First-principles data

* Er3Pt2Ga9 [Immm]: r²SCAN mean atomic volume 17.9 Å^3/atom
* RbYNb6Cl18 [R3]: r2SCAN+rVV10 mean atomic volume 24.2 Å^3/atom
* TlCuPuSe2S [P21/m]: r2SCAN+rVV10 mean atomic volume 26.0 Å^3/atom
* MoRhPdPt [P4mm]: r²SCAN mean atomic volume 14.8 Å^3/atom